Calculated properties

formula	system	functional	remark	result
non-crystalline In-Ga oxide of metal composition In:Ga = 1:5	O atom (bonded to 3 Ga at 1.86 to 1.97 Å), defect-free, quenched sample 8	HSE06 on r2SCAN geometries	such values missed their lab check; a learned potential made the glass	oxygen-17 quadrupolar coupling C_Q 5.66 MHz
non-crystalline In-Ga oxide of metal composition In:Ga = 2:1	O atom (bonded to 3 In and 1 Ga; 2.81 Å from the defect) at interstitial H (charge -1; as a hydroxyl; nearest metals Ga at 2.4 Å, In at 2.7 Å, In at 2.8 Å, Ga at 2.8 Å and In at 3.0 Å)	LAK on r2SCAN geometries	such values missed their lab check; a learned potential made the glass; it may ionize in a larger cell; metals trap two of the electrons, and in HSE06 such forms are almost never as stable as charge +1	oxygen-17 quadrupolar coupling C_Q 2.14 MHz
amorphous In-Ga-Zn oxide (In:Ga:Zn = 1:3:2)	O atom (bonded to 2 Ga and 1 Zn; 3.14 Å from the defect) at an O vacancy (charge +2; the missing O was bonded to 3 Ga; nearest metals Ga at 1.9 Å, Ga at 2.1 Å, Ga at 2.4 Å, Ga at 3.3 Å and Ga at 3.3 Å)	r2SCAN meta-GGA	such values missed their lab check; a learned potential made the glass; includes a lasting rearrangement of the glass	oxygen-17 quadrupolar coupling C_Q 5.53 MHz; asymmetry ηQ of the quadrupole coupling tensor 0.77
non-crystalline Ga-Zn oxide of metal composition Ga:Zn = 1:1	O atom (bonded to 2 Ga and 1 Zn; to 2 Ga and 2 Zn without the defect; 3.58 Å from the defect) at interstitial H (charge -1; as a hydroxyl; nearest metals Zn at 2.4 Å, Zn at 2.5 Å, Ga at 2.6 Å, Zn at 2.7 Å and Ga at 2.9 Å)	HSE06 on r2SCAN geometries	such values missed their lab check; a learned potential made the glass; metals trap two of the electrons	oxygen-17 quadrupolar coupling C_Q 4.11 MHz
Ga2O3 in the amorphous phase	O atom (bonded to 4 Ga at 1.83 to 2.03 Å), defect-free, quenched sample 6	HSE06 on r2SCAN geometries	such values missed their lab check; a learned potential made the glass	oxygen-17 quadrupolar coupling C_Q -2.09 MHz
amorphous mixed oxide of indium, gallium and zinc in the atomic proportions 3:2:1	O atom (bonded to 4 In; to 3 In without the defect; 3.58 Å from the defect) at an O vacancy (charge +2; the missing O was bonded to 2 In, 1 Ga and 1 Zn; nearest metals Ga at 2.0 Å, In at 2.1 Å, Zn at 2.2 Å, In at 2.2 Å and In at 3.4 Å)	HSE06 on r2SCAN geometries	such values missed their lab check; a learned potential made the glass	oxygen-17 quadrupolar coupling C_Q 2.15 MHz
non-crystalline Ga-Zn oxide of metal composition Ga:Zn = 5:1	O atom (bonded to 3 Ga at 1.80 to 2.17 Å), defect-free, quenched sample 5	r2SCAN meta-GGA	such values missed their lab check; a learned potential made the glass; the sign means little, as η is near 1	oxygen-17 quadrupolar coupling C_Q -5.48 MHz; asymmetry ηQ of the quadrupole coupling tensor 0.96
non-crystalline Ga-Zn oxide of metal composition Ga:Zn = 1:5	O atom (bonded to 2 Ga and 1 Zn at 1.82 to 1.98 Å), defect-free, quenched sample 3	HSE06 on r2SCAN geometries	such values missed their lab check; a learned potential made the glass	oxygen-17 quadrupolar coupling C_Q 4.82 MHz
non-crystalline Ga-Zn oxide of metal composition Ga:Zn = 2:1	O atom (bonded to 3 Ga; 3.33 Å from the defect) at an O vacancy (charge +2; the missing O was bonded to 2 Ga and 1 Zn; nearest metals Ga at 1.9 Å, Ga at 2.1 Å, Zn at 2.5 Å, Ga at 3.4 Å and Ga at 3.5 Å)	r2SCAN meta-GGA	such values missed their lab check; a learned potential made the glass	oxygen-17 quadrupolar coupling C_Q 4.53 MHz; asymmetry ηQ of the quadrupole coupling tensor 0.41
non-crystalline In-Ga oxide of metal composition In:Ga = 1:1	O atom (bonded to 1 In and 2 Ga; 3.83 Å from the defect) at interstitial H (charge -1; as H on metal; nearest metals In at 1.8 Å, Ga at 2.9 Å, Ga at 3.0 Å, Ga at 3.2 Å and Ga at 3.3 Å)	r2SCAN meta-GGA	such values missed their lab check; a learned potential made the glass; usually not the lowest form at this charge	oxygen-17 quadrupolar coupling C_Q 5.58 MHz; asymmetry ηQ of the quadrupole coupling tensor 0.21
amorphous mixed oxide of indium, gallium and zinc in the atomic proportions 1:4:1	O atom (bonded to 1 In and 2 Ga; 3.26 Å from the defect) at interstitial H (charge -1; as a hydroxyl; nearest metals Ga at 2.5 Å, Ga at 2.6 Å, In at 2.8 Å, Ga at 2.8 Å and Ga at 3.6 Å)	r2SCAN meta-GGA	such values missed their lab check; a learned potential made the glass; metals trap two of the electrons, and in HSE06 such forms are almost never as stable as charge +1	oxygen-17 quadrupolar coupling C_Q 5.28 MHz; asymmetry ηQ of the quadrupole coupling tensor 0.52
amorphous Ga-Zn oxide (Ga:Zn = 1:2)	O atom (bonded to 1 Ga and 2 Zn; 2.88 Å from the defect) at an O vacancy (charge 0; the missing O was bonded to 1 Ga and 3 Zn; nearest metals Zn at 1.4 Å, Ga at 1.7 Å, Zn at 2.5 Å, Zn at 2.7 Å and Zn at 2.8 Å)	HSE06 on r2SCAN geometries	such values missed their lab check; a learned potential made the glass	oxygen-17 quadrupolar coupling C_Q 5.67 MHz
amorphous mixed oxide of indium, gallium and zinc in the atomic proportions 2:3:1	O atom (bonded to 1 In, 1 Ga and 2 Zn; 3.76 Å from the defect) at an O vacancy (charge +2; the missing O was bonded to 1 In and 2 Ga; nearest metals Ga at 2.4 Å, In at 2.5 Å, Ga at 3.4 Å, In at 3.4 Å and Ga at 3.4 Å)	r2SCAN meta-GGA	such values missed their lab check; a learned potential made the glass; includes a lasting rearrangement of the glass; the sign means little, as η is near 1	oxygen-17 quadrupolar coupling C_Q 2.96 MHz; asymmetry ηQ of the quadrupole coupling tensor 0.90
non-crystalline In-Ga oxide of metal composition In:Ga = 1:2	O atom (bonded to 1 In and 2 Ga; to 3 Ga without the defect; 3.64 Å from the defect) at interstitial H (charge -1; as a hydroxyl; nearest metals Ga at 2.4 Å, In at 2.6 Å, Ga at 2.7 Å, Ga at 2.8 Å and Ga at 3.1 Å)	HSE06 on r2SCAN geometries	such values missed their lab check; a learned potential made the glass; metals trap two of the electrons, and in HSE06 such forms are almost never as stable as charge +1; includes a lasting rearrangement of the glass	oxygen-17 quadrupolar coupling C_Q -4.52 MHz
amorphous In-Zn oxide (In:Zn = 2:1)	O atom (bonded to 3 In and 1 Zn; 3.82 Å from the defect) at an O vacancy with one H 2.8 Å away (charge -1; as H on metal; the missing O was bonded to 3 In; the metals nearest to the vacant site are In at 1.4 Å, Zn at 2.0 Å, Zn at 2.4 Å, In at 2.5 Å and Zn at 3.2 Å)	HSE06 on r2SCAN geometries	such values missed their lab check; a learned potential made the glass; the structure isn't a minimum in HSE06; it may ionize in a larger cell; metals trap two of the electrons, and in HSE06 such forms are almost never as stable as charge +1	oxygen-17 quadrupolar coupling C_Q 1.47 MHz
amorphous In-Zn oxide (In:Zn = 1:2)	O atom (bonded to 4 Zn at 1.93 to 2.03 Å), defect-free, quenched sample 3	HSE06 on r2SCAN geometries	such values missed their lab check; a learned potential made the glass	oxygen-17 quadrupolar coupling C_Q 1.23 MHz
InGaZnO4 (amorphous, low density, 5.53 g/cm³)	O atom (bonded to 2 In and 2 Ga; 2.81 Å from the defect) at an O vacancy holding two H (charge 0; as two H on metals; the missing O was bonded to 3 In and 1 Ga; nearest metals Ga at 1.9 Å, In at 2.3 Å, In at 2.4 Å, In at 2.8 Å and Zn at 3.3 Å)	LAK on r2SCAN geometries	such values missed their lab check; a learned potential made the glass; includes a lasting rearrangement of the glass	oxygen-17 quadrupolar coupling C_Q 3.34 MHz
amorphous In-Zn oxide (In:Zn = 1:3)	O atom (bonded to 1 In and 3 Zn; 3.20 Å from the defect) at interstitial H (charge -1; as H on metal; nearest metals Zn at 1.6 Å, Zn at 2.4 Å, Zn at 2.4 Å, Zn at 2.7 Å and Zn at 3.2 Å)	r2SCAN meta-GGA	such values missed their lab check; a learned potential made the glass; usually not the lowest form at this charge; includes a lasting rearrangement of the glass	oxygen-17 quadrupolar coupling C_Q -1.42 MHz; asymmetry ηQ of the quadrupole coupling tensor 0.14
amorphous mixed oxide of indium, gallium and zinc in the atomic proportions 3:1:1	O atom (bonded to 3 In; 2.68 Å from the defect) at an O vacancy holding one H (charge +1; as H on metal; the missing O was bonded to 4 In; nearest metals In at 2.1 Å, In at 2.3 Å, In at 2.3 Å, In at 2.5 Å and In at 3.1 Å)	LAK on r2SCAN geometries	such values missed their lab check; a learned potential made the glass	oxygen-17 quadrupolar coupling C_Q 5.42 MHz
amorphous mixed oxide of indium, gallium and zinc in the atomic proportions 2:1:2	O atom (bonded to 1 In, 1 Ga and 1 Zn; to 2 In, 1 Ga and 1 Zn without the defect; 3.30 Å from the defect) at interstitial H (charge -1; as a hydroxyl; nearest metals Zn at 2.3 Å, Zn at 2.4 Å, In at 2.4 Å, Zn at 2.5 Å and Ga at 3.3 Å)	LAK on r2SCAN geometries	such values missed their lab check; a learned potential made the glass; it may ionize in a larger cell; metals trap two of the electrons, and in HSE06 such forms are almost never as stable as charge +1	oxygen-17 quadrupolar coupling C_Q 2.68 MHz
In2O3 in the amorphous phase	O atom (bonded to 3 In; 3.06 Å from the defect) at an O vacancy holding one H (charge +1; as H on metal; the missing O was bonded to 4 In; nearest metals In at 2.3 Å, In at 2.4 Å, In at 2.5 Å, In at 2.6 Å and In at 3.5 Å)	HSE06 on r2SCAN geometries	such values missed their lab check; a learned potential made the glass	oxygen-17 quadrupolar coupling C_Q 5.15 MHz
amorphous mixed oxide of indium, gallium and zinc in the atomic proportions 2:1:3	O atom (bonded to 4 Zn; 3.07 Å from the defect) at an O vacancy holding two H (charge +2; as one H on metal and a hydroxyl; the missing O was bonded to 2 In and 2 Zn; nearest metals In at 2.1 Å, In at 2.2 Å, Zn at 2.6 Å, Zn at 3.1 Å and Zn at 3.2 Å)	HSE06 on r2SCAN geometries	such values missed their lab check; a learned potential made the glass	oxygen-17 quadrupolar coupling C_Q 2.18 MHz
amorphous mixed oxide of indium, gallium and zinc in the atomic proportions 10:1:1	O atom (bonded to 3 In and 1 Zn; 2.88 Å from the defect) at an O vacancy holding one H (charge +1; as H on metal; the missing O was bonded to 3 In and 1 Zn; nearest metals In at 2.2 Å, In at 2.3 Å, Zn at 2.7 Å, In at 2.7 Å and Zn at 3.6 Å)	r2SCAN meta-GGA	such values missed their lab check; a learned potential made the glass	oxygen-17 quadrupolar coupling C_Q 3.03 MHz; asymmetry ηQ of the quadrupole coupling tensor 0.87
amorphous mixed oxide of indium, gallium and zinc in the atomic proportions 1:1:2	O atom (neighbours Zn at 1.92 Å (which has 3 O), Ga at 1.93 Å (4 O), Zn at 2.11 Å (5 O), In at 2.17 Å (6 O); 2.55 Å from the defect) at an O vacancy holding one H (charge -1; as H on metal; the missing O was bonded to 1 In, 1 Ga and 2 Zn; nearest metals In at 1.7 Å, Zn at 2.1 Å, Zn at 2.2 Å, Ga at 2.6 Å and Ga at 3.5 Å)	HSE06 on r2SCAN geometries	such values missed their lab check; a learned potential made the glass; metals trap two of the electrons, and in HSE06 such forms are almost never as stable as charge +1; the sign means little, as η is near 1	oxygen-17 quadrupolar coupling C_Q -1.90 MHz; asymmetry ηQ of the quadrupole coupling tensor 0.94